Simulation summary

[RPBE//rev-vdW-DF2] the reaction Ir(MeCp)(chd)* → Ir(cyclo[CH2CHCHCHCHCH])(MeCp)* + H* on Ir(111) precovered with 5.0 O per nm², 1.61 nm² cell, chd: 1,3-cyclohexadiene (remark: the reactant is unbound in this method, so this means little): activation energy from the adsorbed reactant = 0.03 eV
[optB88-vdW//rev-vdW-DF2] reaction Cu(P(CH3)3)(acac)* → Cu(CH3C(O)CHC(CH2)O)(P(CH3)3)* + H* on Al-terminated θ-CuAl2(001), acac: acetylacetonate (remark: the same calculation in rev-vdW-DF2 missed its lab check; a bond is so stretched that an adsorbate may be little more than its pieces; a reactant or product has no intact minimum): activation energy from the adsorbed reactant = 1.79 eV
[rev-vdW-DF2] reaction Rh(acac)(cod)* → Rh(cyclo[CCH2CH2CHCHCH2CH2CH])(acac)* + H* on Rh(211), acac: acetylacetonate, cod: 1,5-cyclooctadiene (remark: this method missed its lab check): activation energy from the adsorbed reactant = 0.17 eV, E_TS relative to the gas-phase reactant = -2.78 eV
[optB88-vdW//rev-vdW-DF2] the reaction CH3C(CH2)(CH3)N* → CH3C(CH2)CH3* + N* on Mo(111) (remark: the same calculation in rev-vdW-DF2 missed its lab check): activation energy from the adsorbed reactant = 0.40 eV
[optB88-vdW//rev-vdW-DF2] reaction Ru(CH2CHCHCH2)(PhEt)* → Ru(CH2CHCHCH)(PhEt)* + H* on Ru(0001) precovered with 0.6 PhEt per nm², 1.59 nm² cell, PhEt: ethylbenzene (remark: the same calculation in rev-vdW-DF2 missed its lab check on clean surfaces' barriers): activation energy from the adsorbed reactant = 0.43 eV, E_TS relative to the gas-phase reactant = -2.32 eV
[rev-vdW-DF2] reaction Ir(cyclo[CCHCHCHCH])(CO)2* → Ir(CO)2* + cyclo[CCHCHCHCH]* on Si-terminated IrSi(011) (axes b < a < c) (remark: this method missed its lab check): activation energy from the adsorbed reactant = 0.78 eV
[RPBE//rev-vdW-DF2] the reaction SiCl2N(CH3)2* → SiClN(CH3)2* + Cl* on Ni-terminated δ-Ni2Si(100) (axes b < a < c): activation energy from the adsorbed reactant = 0.33 eV
[RPBE//rev-vdW-DF2] transfer of one CH3 group from adsorbed Al(Me-amd)(CH3)2 to the Al/Ni-terminated NiAl(110) surface to leave adsorbed Al(Me-amd)(CH3), Me-amd: N,N'-dimethylacetamidinate (remark: the reactant is unbound in this method, so this means little): activation energy from the adsorbed reactant = 0.20 eV
[RPBE//rev-vdW-DF2] reaction Cu(iPr-amd)* → Cu(CH3CH(CH3)NC(CH3)NC(CH3)CH3)* + H* on Cu(111), iPr-amd: N,N'-diisopropylacetamidinate: activation energy from the adsorbed reactant = 0.73 eV, E_TS relative to the gas-phase reactant = -0.45 eV
[RPBE//rev-vdW-DF2] reaction Ti(CH3NCH2)(N(CH3)2)* → Ti(N(CH3)2)* + CH3NCH2* on Si-terminated C54-TiSi2(111): activation energy from the adsorbed reactant = 0.62 eV
[RPBE//rev-vdW-DF2] reaction SiOH* → OH* + Si* on Si-terminated tetragonal MoSi2(112) (remark: the surface itself rearranges): activation energy from the adsorbed reactant = 0.65 eV
[RPBE//rev-vdW-DF2] decomposition of adsorbed SiHOCH(CH2N(CH3)2)(CH3) to adsorbed dmap and adsorbed SiH on the Ni/Si-terminated (111) surface of NiSi, dmap: 1-dimethylamino-2-propoxide (remark: the surface itself rearranges; the saddle has no imaginary mode on a rigid slab; the barrier may be too low, as DFT didn't follow the whole path): activation energy from the adsorbed reactant = 0.03 eV
[optB88-vdW//rev-vdW-DF2] the reaction Ta((CH3)3CN)(N(CH3)2)3* → Ta((CH3)3CN)(CH3NCH2)(N(CH3)2)2* + H* on Al-terminated Al3Ta(110) precovered with 15.1 H per nm², 1.86 nm² cell (remark: the same calculation in rev-vdW-DF2 missed its lab check on clean surfaces' barriers): activation energy from the adsorbed reactant = 1.74 eV, E_TS relative to the gas-phase reactant = 0.39 eV
[RPBE//rev-vdW-DF2] reaction NHNH* → 2 NH* on Mo/N-terminated β-Mo2N(001): activation energy from the adsorbed reactant = 1.18 eV, E_TS relative to the gas-phase reactant = -1.37 eV
[r²SCAN+rVV10//rev-vdW-DF2] the reaction Ru(C2H5)Cl3* → RuCl3* + C2H5* on Al-terminated RuAl(100) (remark: the same calculation in rev-vdW-DF2 missed its lab check): activation energy from the adsorbed reactant = 1.76 eV
[r²SCAN+rVV10//rev-vdW-DF2] the reaction SiHCl3* → SiHCl2* + Cl* on Co(0001) (remark: the same calculation in rev-vdW-DF2 missed its lab check; it probably has a faster way to split; the saddle is mainly another motion than the bond's breaking; a reactant or product has no intact minimum; further bonds break past the saddle): activation energy from the adsorbed reactant = 0.35 eV, E_TS relative to the gas-phase reactant = -0.18 eV
[rev-vdW-DF2] splitting of surface-bound SiCl2OC(CH3)(CHC(CH3)(O)) into surface-bound acac and SiCl2 fragments on the NiSi2(111) slab terminated by silicon, acac: acetylacetonate (remark: this method missed its lab check): activation energy from the adsorbed reactant = 1.54 eV
[rev-vdW-DF2] CH2C* → CHC* + H* on N/Ti-terminated TiN(100) (remark: this method missed its lab check): activation energy from the adsorbed reactant = 1.64 eV
[optB88-vdW//rev-vdW-DF2] WOF* → WO* + F* on W(110) (remark: the same calculation in rev-vdW-DF2 missed its lab check): activation energy from the adsorbed reactant = 1.24 eV